| formula | symmetry | theory | result |
|---|---|---|---|
| SrCuC (11-1) surface | C2/m, No. 12 | r2SCAN | γ_surf 0.73 J m-2 |
| ThOsSi | P4/nmm | PBE | density ρ 12.00 g/cm^3; decomposition energy (negative if stable) -1 meV atom⁻¹; E_coh 7.09 eV per atom; electronic DOS g(E_F) 0.67 per eV per atom |